Compound & Symmetry & System & Theory & a [angstrom] & ρ$_{calc}$ [g/cc] & Mean nearest-neighbour distance [angstrom] & Shortest Ca–neighbor distance in the first coordination shell [angstrom] & Longest Ca–X distance (X = first-shell neighbor) [angstrom] & ΔV/V [%] \\
\hline
NbFeCaSrO6 & F-43m, #216 & 5 GPa & GGA-PBE & 7.714 & 5.388 & 2.066 & 2.728 & 2.728 & -5.340 \\